{"compound": "clean (001)-oriented monoclinic HfO2 surface", "system": "surface O atom (bonded to Hf, and to O of the adsorbate; 0.3 Å above the adsorbate-free surface's top heavy atom) beside intact adsorbed O3, 0.95 nm⁻² coverage", "method": "r2SCAN+rVV10", "remark": "the surface is metastable, as it has a lower form; at best metastable, as a reacted form is lower; a bond of the surface opens", "O-Hf bond distance [angstrom]": 2.07, "O–O bond length to the adsorbate [angstrom]": 1.47}